When Sr4RhGa3 (Pmm2) is calculated with r2SCAN, the width of hyperbolic range is 0.00 eV and the mean interband ε2 from 800 to 2500 nm is 26.